We ran DFT-PBEsol on monoclinic Ba3SrZn2P2Sb2 (space group Pm) (remark: doubtful: two programs disagree under PBEsol) and found that its CBM effective mass is 0.50 m0.
We ran DFT (LDA) on orthorhombic lithium thallium chloride Li2TlCl3 (space group Immm) and found that its CBM effective mass is 0.56 m0.
When tetragonal barium magnesium oxide BaMgO2 (space group P4/nmm) is calculated with r2SCAN-L, the CBM effective mass is 0.54 m0.
When orthorhombic In3Al2P2As3 (space group Imm2) is calculated with LAK, the CBM effective mass is 0.12 m0.
We ran DFT-PBEsol on orthorhombic cesium lithium antimonide CsLi2Sb (space group Pmmn) and found that its CBM effective mass is 0.24 m0.
We ran DFT-HSE06 on tetragonal AlGe2Sb (space group I-42d) and found that its CBM effective mass is 0.15 m0.
When monoclinic cesium indium telluride CsInTe2 (space group C2) is calculated with DFT-r2SCAN, the CBM effective mass is 1.27 m0.
We ran HLE17 on orthorhombic magnesium scandium oxide MgSc2O4 (space group Cmce) and found that its CBM effective mass is 1.62 m0.
When rhombohedral Ba4N2FCl (space group R-3m) is calculated with DFT (LDA), the CBM effective mass is 0.57 m0.
When triclinic Lu3InO4F4 (space group P1) is calculated with DFT-r2SCAN, the CBM effective mass is 0.51 m0.
When hexagonal rubidium thallium sulfide RbTlS2 (space group P-6m2) is calculated with DFT-r2SCAN, the CBM effective mass is 0.34 m0.
We ran MN15-L on orthorhombic mercury phosphide HgP2 (space group Pna21) and found that its CBM effective mass is 0.55 m0.
We ran DFT-HSE06 on orthorhombic rubidium potassium hydride Rb3KH4 (space group Cmmm) (remark: doubtful) and found that its CBM effective mass is 0.49 m0.
We ran DFT-PBEsol on tetragonal beryllium cadmium mercury telluride BeCd2HgTe4 (space group I-42m) and found that its CBM effective mass is 0.07 m0.
We ran DFT-r2SCAN on Mg3Zn3SiO8 (space group C2/m) and found that its CBM effective mass is 0.32 m0.
When orthorhombic actinium lutetium telluride AcLuTe3 (space group Cmcm) is calculated with HISS, the CBM effective mass is 0.44 m0.
When monoclinic Li2AcGaSe3S (space group Cm) is calculated with DFT-PBEsol, the CBM effective mass is 0.46 m0.
We ran DFT-PBEsol on tetragonal KCaBN2 (space group I-4m2) and found that its CBM effective mass is 0.52 m0.
We ran DFT (LDA) on YAgSeS (space group P3m1) (1 + 1 superlattice) and found that its CBM effective mass is 0.22 m0.
When KCu2BiCl6 (space group R-3) is calculated with vdW-DF-cx, the CBM effective mass is 0.88 m0.
We ran r2SCAN+D4 on hexagonal silver beryllium arsenide AgBeAs (space group P63/mmc) and found that its CBM effective mass is 0.19 m0.
We ran DFT-PBEsol on orthorhombic Na3Li3H4At2 (space group C222) (remark: doubtful) and found that its CBM effective mass is 0.39 m0.
When rhombohedral scandium indium aluminum nitride Sc2In2AlN5 (space group R-3m) is calculated with DFT-r2SCAN, the CBM effective mass is 0.49 m0.
We ran rev-vdW-DF2 on HgGaCl (space group P3m1) and found that its CBM effective mass is 0.34 m0.